Computed values

BaPd2Ge (barium palladium germanide) (No. 63) by r2SCAN → cell volume per atom 23.5 Å³/atom
CrFe2 intermetallic (No. 164) by r2SCAN → cell volume per atom 11.4 Å³/atom
Rh2PdAl8 intermetallic (No. 2) by r2SCAN → cell volume per atom 15.1 Å³/atom
Ca5In2 intermetallic (No. 166) by r2SCAN → cell volume per atom 33.5 Å³/atom
Rb3YNb2O8 (rubidium yttrium niobium oxide) (No. 164) by r2SCAN → cell volume per atom 18.7 Å³/atom
Ta4Mn3Fe (Pmmm) by r2SCAN → cell volume per atom 14.2 Å³/atom
Y2Sc2BCl5 (No. 12) by r2SCAN → cell volume per atom 23.2 Å³/atom
LaAu4Sn6 intermetallic (No. 121) by r2SCAN → cell volume per atom 25.8 Å³/atom